a mean-field microkinetic model on r2SCAN+rVV10//rev-vdW-DF2 (worse than guessing on published processes) gives thermal ALD of CoSi2 on Co/Si-terminated CoSi2(110) from Co(EtCp)2, then Si2Cl6, then H2 (doses: 10 Pa for 2 s then 100 Pa for 10 s then 100 Pa for 10 s, with 5 s purges) (remark: this model missed its lab check; growth from the precursor alone may be false; the model has no sink for the precursor's carbon, so any that stays limits growth; no growth of CoSi2; that may be false, as this functional puts deposition too far uphill) a net Co growth per cycle at 100 °C of 0.00 atoms/nm², a net Si growth per cycle at 100 °C of 0.00 atoms/nm², a net Co growth per cycle at 300 °C of 0.036 atoms/nm² and a net Si growth per cycle at 300 °C of 0.072 atoms/nm².